DFT results

Formula & Symmetry & Case & Functional & Remark & m$_h$* (harmonic average over directions) [m_0] \\
\hline
Cl6 Cr1 Rb1 V1 & P312 & - & HSE12s & doubtful & 6.348 \\
K2PdTe2 & Immm & - & DFT (r2SCAN) & doubtful & 0.536 \\
S1 Se2 Si1 Sn2 Te1 & Cm & - & HLE17 & - & 0.387 \\
As2 O8 Sr1 Zr1 & C2/m & - & r2SCAN+rVV10 & doubtful & 4.390 \\
ordered OsSi$_{0.5}$Ge$_{0.5}$ & P2$_1$ & - & DFT (r2SCAN) & doubtful & 0.791 \\
ordered CdAs$_{1.75}$P$_{0.25}$ & P1 & - & DFT (r2SCAN) & doubtful & 0.613 \\
Cu2MoSe4 & I-42m & sheet, 4 layers & r2SCAN+rVV10 & - & 0.789 \\
Al4NPAs2 & I-42m & - & mBEEF & doubtful & 0.393 \\